The reaction O-H* + MoO2Cl2 → O-MoO2Cl* + HCl at a full inhibitor layer of hexamethyldisilazane (bound by SiMe3(NHSiMe3) + H* → SiC3H9* + SiC3H11N; 2.8 per nm²) on amorphous SiO2 with 4.1 OH/nm² (10 Pa gas pressure, 1.45 nm² cell) was studied in transition-state theory on rev-vdW-DF2//r2SCAN+rVV10 (remark: not checked against measurements; one patch of a glass that a learned potential made; the slab has a lower form; with estimated vibrations), where its activation energy of the reaction from the adsorbed state, from the local Arrhenius slope at 400 °C equals 1.19 eV, its base-10 logarithm of the unimolecular rate constant from the adsorbed state in s⁻¹ at 400 °C equals 2.5, its base-10 logarithm of the reverse rate coefficient in s⁻¹ at 400 °C equals 7.9 and its log10 of the reaction probability per surface collision at 400 °C equals -12.6.
Within transition-state theory on optB88-vdW//r2SCAN+rVV10, the reaction [CH3O3S]* + HfCl4 → Cl* + [CH3O3S]HfCl3 at a full inhibitor layer of methanesulfonic acid (bound by MeSO3H + NH2* → CH3SO3* + NH3; 3.4 per nm²) on a-Si3N4 surface bearing 4.3 NH2 groups and 4.3 NH groups per nm² (10 Pa gas pressure, 1.16 nm² cell) (remark: not checked against measurements; from a constrained structure, not a true saddle; its edge-sharing tetrahedra may be unusually reactive; one patch of a glass that a learned potential made; the slab has a lower form; with estimated vibrations) is found to have an activation energy of the reaction from the adsorbed state, from the local Arrhenius slope at 250 °C of 2.00 eV, a base-10 logarithm of the unimolecular rate constant from the adsorbed state in s⁻¹ at 250 °C of -6.1, a base-10 logarithm of the reverse rate coefficient in s⁻¹ at 250 °C of 1.4 and a log10 of the reaction probability per surface collision at 250 °C of -10.4.
The reaction HfCl4 → HfCl3* + Cl* at a full inhibitor layer of trichloro(propyl)silane (bound by Si(nPr)Cl3 → SiC3H7* + 3 Cl*; 1.3 per nm²), less one molecule per cell, on bare W(110) (1.48 nm² cell, gas at 10 Pa) was studied in transition-state theory on rev-vdW-DF2//r2SCAN+rVV10 (remark: not checked against measurements; with estimated vibrations), where its activation energy of the reaction from the adsorbed state, from the local Arrhenius slope at 250 °C equals 0.30 eV, its base-10 logarithm of the unimolecular rate constant from the adsorbed state in s⁻¹ at 250 °C equals 10.2, its base-10 logarithm of the reverse rate coefficient in s⁻¹ at 250 °C equals 9.7 and its log10 of the forward rate per site in s⁻¹ at 250 °C, ignoring the reverse reaction equals 4.1.
Within transition-state theory on rev-vdW-DF2//r2SCAN+rVV10, the reaction HfCp(NMe2)3 → C11H22HfN3* + H* (by C-H scission; HfCp(NMe2)3 = (cyclopentadienyl)tris(dimethylamido)hafnium) at a full inhibitor layer of iodoethane (bound by EtI → C2H5* + I*; 2.7 per nm²) on pristine Cu(111) (10 Pa gas pressure, 1.48 nm² cell) (remark: not checked against measurements; an unconfirmed saddle; the inhibitors move aside, over an unknown barrier; with estimated vibrations) is found to have an activation energy of the reaction from the adsorbed state, from the local Arrhenius slope at 250 °C of 0.73 eV, a base-10 logarithm of the unimolecular rate constant from the adsorbed state in s⁻¹ at 250 °C of 5.7 and a log10 of the reaction probability per surface collision at 250 °C of -7.8.
Within transition-state theory on r2SCAN+rVV10, the reaction Ru(EtCp)2 → C14H17Ru* + H* (by C-H scission; Ru(EtCp)2 = bis(ethylcyclopentadienyl)ruthenium) at a full inhibitor layer of diethyl disulfide (bound by Et2S2 → 2 C2H5S*; 2.5 per nm²) on bare Ru(0001) (1.57 nm² cell, gas at 10 Pa) (remark: not checked against measurements; an unconfirmed saddle; the inhibitors move aside, over an unknown barrier; with estimated vibrations) is found to have an activation energy of the reaction from the adsorbed state, from the local Arrhenius slope at 250 °C of 0.63 eV, a log10 of the frequency factor for reaction of the adsorbed molecule in s⁻¹ at 250 °C of 12.8, a base-10 logarithm of the unimolecular rate constant from the adsorbed state in s⁻¹ at 250 °C of 6.7, a base-10 logarithm of the reverse rate coefficient in s⁻¹ at 250 °C of 9.6 and a log10 of the reaction probability per surface collision at 250 °C of -6.8.
Within transition-state theory on r2SCAN+rVV10, the reaction B2H6 → B2H5* + H* on clean p(2×2)-reconstructed Si(100) surface with asymmetric dimers (10 Pa gas pressure, 1.18 nm² cell) (remark: this method missed its lab check on sticking probabilities; a lower path may exist; other bonds change too) is found to have an activation energy of the reaction from the adsorbed state, from the local Arrhenius slope at 250 °C of 0.01 eV, a log10 of the frequency factor for reaction of the adsorbed molecule in s⁻¹ at 250 °C of 11.7, a base-10 logarithm of the unimolecular rate constant from the adsorbed state in s⁻¹ at 250 °C of 11.6, a base-10 logarithm of the reverse rate coefficient in s⁻¹ at 250 °C of -2.7 and a log10 of the forward rate per site in s⁻¹ at 250 °C, ignoring the reverse reaction of 4.0.
Within transition-state theory on HSE06-D3(BJ)//r2SCAN+rVV10, the reaction O-H* + HfCl4 → O-HfCl3* + HCl at a full inhibitor layer of trimethoxy(propyl)silane (bound by Si(nPr)(OMe)3 + H* → SiC5H13O2* + CH4O; 1.6 per nm²), less one molecule per cell, on amorphous Ta2O5 with 4.7 OH per nm² (1.27 nm² cell, gas at 10 Pa) (remark: not checked against measurements; one patch of a glass that a learned potential made; the slab has a lower form; with estimated vibrations) is found to have an activation energy of the reaction from the adsorbed state, from the local Arrhenius slope at 250 °C of 0.67 eV, a base-10 logarithm of the unimolecular rate constant from the adsorbed state in s⁻¹ at 250 °C of 6.6 and a log10 of the reaction probability per surface collision at 250 °C of 0.0.
Within transition-state theory on optB88-vdW//r2SCAN+rVV10, the reaction N-H* + SiMe2(NMe2)2 → N-SiMe2(NMe2)* + HNMe2 (SiMe2(NMe2)2 = bis(dimethylamino)dimethylsilane) on AlN(0001) slab in which three of every four top aluminum atoms carry NH2 and the fourth carries NH3 (10 Pa gas pressure, 1.00 nm² cell) (remark: r2SCAN+rVV10 missed its lab check on sticking probabilities; the polar slab has an unscreened field) is found to have an activation energy of the reaction from the adsorbed state, from the local Arrhenius slope at 250 °C of 2.52 eV, a base-10 logarithm of the unimolecular rate constant from the adsorbed state in s⁻¹ at 250 °C of -15.4 and a log10 of the reaction probability per surface collision at 250 °C of -26.8.
Within transition-state theory on optB88-vdW//r2SCAN+rVV10, the reaction O-H* + MoCl5 → O-MoCl4* + HCl at a full inhibitor layer of trichloro(propyl)silane (bound by Si(nPr)Cl3 + H* → SiC3H7Cl2* + HCl; 2.7 per nm²) on amorphous Al2O3 with 7.2 OH/nm² (10 Pa gas pressure, 1.11 nm² cell) (remark: not checked against measurements; one patch of a glass that a learned potential made; the slab has a lower form; with estimated vibrations) is found to have an activation energy of the reaction from the adsorbed state, from the local Arrhenius slope at 400 °C of 1.34 eV, a base-10 logarithm of the unimolecular rate constant from the adsorbed state in s⁻¹ at 400 °C of 1.8, a base-10 logarithm of the reverse rate coefficient in s⁻¹ at 400 °C of 10.8 and a log10 of the reaction probability per surface collision at 400 °C of -7.8.
Within transition-state theory on ωB97M-V//r2SCAN+rVV10, the reaction O-H* + Zr(NMe2)4 → O-Zr(NMe2)3* + HNMe2 (Zr(NMe2)4 = tetrakis(dimethylamido)zirconium) at a full inhibitor layer of (dimethylamino)trimethylsilane (bound by SiMe3(NMe2) + H* → SiC3H9* + C2H7N; 3.0 per nm²), less one molecule per cell, on hydroxylated monoclinic ZrO2(-111), with 4.5 bridging OH per nm² (1.33 nm² cell, gas at 10 Pa) (remark: not checked against measurements; a higher saddle may lie on the way; an unconfirmed saddle; with estimated vibrations) is found to have an activation energy of the reaction from the adsorbed state, from the local Arrhenius slope at 250 °C of 0.57 eV, a base-10 logarithm of the unimolecular rate constant from the adsorbed state in s⁻¹ at 250 °C of 7.5, a base-10 logarithm of the reverse rate coefficient in s⁻¹ at 250 °C of 4.5 and a log10 of the reaction probability per surface collision at 250 °C of -2.3.
Within transition-state theory on optB88-vdW//r2SCAN+rVV10, the reaction Si2H6 → SiH2(SiH3)* + H* on clean Si0.5Ge0.5(100)-p(2×2) with buckled dimers (10 Pa gas pressure, 1.22 nm² cell) (remark: r2SCAN+rVV10 missed its lab check on sticking probabilities; a lower path may exist; one random arrangement of the alloy) is found to have an activation energy of the reaction from the adsorbed state, from the local Arrhenius slope at 250 °C of 0.28 eV, a base-10 logarithm of the unimolecular rate constant from the adsorbed state in s⁻¹ at 250 °C of 8.6, a base-10 logarithm of the reverse rate coefficient in s⁻¹ at 250 °C of -0.4 and a log10 of the forward rate per site in s⁻¹ at 250 °C, ignoring the reverse reaction of 2.2.
The reaction C3H9OSi* + H2 → C3H10OSi + H* at a full inhibitor layer of (dimethylamino)trimethylsilane (bound by SiMe3(NMe2) + H* → SiC3H9* + C2H7N; 3.4 per nm²) on amorphous TiO2 with 4.1 OH/nm² (10 Pa gas pressure, 1.46 nm² cell) was studied in transition-state theory on optB88-vdW//r2SCAN+rVV10 (remark: r2SCAN+rVV10 missed its lab check on layers' densities and losses; one patch of a glass that a learned potential made), where its activation energy of the reaction from the adsorbed state, from the local Arrhenius slope at 250 °C equals 1.79 eV, its base-10 logarithm of the unimolecular rate constant from the adsorbed state in s⁻¹ at 250 °C equals -6.4, its −kB d ln k_des/d(1/T) of the gaseous product at 250 °C equals 0.63 eV, its log10 of the desorption rate constant of the gaseous product in s⁻¹ at 250 °C equals 11.9 and its log10 of the reaction probability per surface collision at 250 °C equals -20.5.
The reaction O-H* + Ru(tmm)(CO)3 → O-Ru(CO)3(tmm·H)* (Ru(tmm)(CO)3 = tricarbonyl(trimethylenemethane)ruthenium) at a full inhibitor layer of 3-hexyne (bound by hexyne + H* → C6H11*; 2.8 per nm²), less one molecule per cell, on Cu2O(100) with 5.6 bridging OH per nm² (a model of copper's native oxide) (1.43 nm² cell, gas at 10 Pa) was studied in transition-state theory on rev-vdW-DF2//r2SCAN+rVV10 (remark: not checked against measurements; with estimated vibrations), where its activation energy of the reaction from the adsorbed state, from the local Arrhenius slope at 250 °C equals 1.61 eV, its base-10 logarithm of the unimolecular rate constant from the adsorbed state in s⁻¹ at 250 °C equals -2.6, its base-10 logarithm of the reverse rate coefficient in s⁻¹ at 250 °C equals 6.5 and its log10 of the forward rate per site in s⁻¹ at 250 °C, ignoring the reverse reaction equals -10.7.
Within transition-state theory on rev-vdW-DF2//r2SCAN+rVV10, the reaction [C4H12NSi]H* + Hf(NMe2)4 → [C4H12NSi]Hf(NMe2)3* + HNMe2 (Hf(NMe2)4 = tetrakis(dimethylamido)hafnium) at a full inhibitor layer of bis(dimethylamino)dimethylsilane (bound by SiMe2(NMe2)2 + 2 H* → SiC4H13N* + C2H7N; 2.0 per nm²) on W native oxide, modeled as a-WO3 with 4.1 OH/nm² (10 Pa gas pressure, 1.46 nm² cell) (remark: not checked against measurements; a structure isn't fully relaxed; from a constrained structure, not a true saddle; one patch of a glass that a learned potential made; the reference layer relaxed to a lower form; with estimated vibrations) is found to have an activation energy of the reaction from the adsorbed state, from the local Arrhenius slope at 250 °C of 1.54 eV and a base-10 logarithm of the unimolecular rate constant from the adsorbed state in s⁻¹ at 250 °C of -5.3.
Within transition-state theory on optB88-vdW//r2SCAN+rVV10, the reaction [C4H9O3P]H* + Hf(NMe2)4 → [C4H9O3P]Hf(NMe2)3* + HNMe2 (Hf(NMe2)4 = tetrakis(dimethylamido)hafnium) at a full inhibitor layer of butylphosphonic acid (bound by BuPO3H2 → PC4H10O3* + H*; 3.8 per nm²), less one molecule per cell, on pristine C54-TiSi2(001) (10 Pa gas pressure, 1.57 nm² cell) (remark: not checked against measurements; from a constrained structure, not a true saddle; the slab has a lower form; the true top may be higher; with estimated vibrations) is found to have an activation energy of the reaction from the adsorbed state, from the local Arrhenius slope at 250 °C of 0.32 eV, a base-10 logarithm of the unimolecular rate constant from the adsorbed state in s⁻¹ at 250 °C of 5.0 and a log10 of the reaction probability per surface collision at 250 °C of -4.1.
The reaction [C4H10O3P]* + Mo(PhEt)2 → [C4H10O3P]Mo(PhEt)* + PhEt (Mo(PhEt)2 = bis(ethylbenzene)molybdenum) at a full inhibitor layer of butylphosphonic acid (bound by BuPO3H2 → PC4H10O3* + ½ H2; 5.9 per nm²) on bare Mo(110) (1.54 nm² cell, gas at 10 Pa) was studied in transition-state theory on r2SCAN+rVV10 (remark: not checked against measurements; a structure isn't fully relaxed; from a constrained structure, not a true saddle; with estimated vibrations), where its activation energy of the reaction from the adsorbed state, from the local Arrhenius slope at 250 °C equals 7.43 eV, its log10 of the frequency factor for reaction of the adsorbed molecule in s⁻¹ at 250 °C equals 12.5, its base-10 logarithm of the unimolecular rate constant from the adsorbed state in s⁻¹ at 250 °C equals -59.1 and its log10 of the reaction probability per surface collision at 250 °C equals -73.6.
The reaction O-H* + Hf(NMe2)4 → O-Hf(NMe2)3* + HNMe2 (Hf(NMe2)4 = tetrakis(dimethylamido)hafnium) at a full inhibitor layer of pivalic acid (bound by tBuCOOH + OH* → C5H9O2* + H2O; 3.3 per nm²), less one molecule per cell, on amorphous HfO2 with 6.7 OH/nm² (10 Pa gas pressure, 1.19 nm² cell) was studied in transition-state theory on optB88-vdW//r2SCAN+rVV10 (remark: not checked against measurements; one patch of a glass that a learned potential made; with estimated vibrations), where its activation energy of the reaction from the adsorbed state, from the local Arrhenius slope at 250 °C equals 0.92 eV, its base-10 logarithm of the unimolecular rate constant from the adsorbed state in s⁻¹ at 250 °C equals -1.0, its base-10 logarithm of the reverse rate coefficient in s⁻¹ at 250 °C equals 10.1 and its log10 of the reaction probability per surface collision at 250 °C equals -8.1.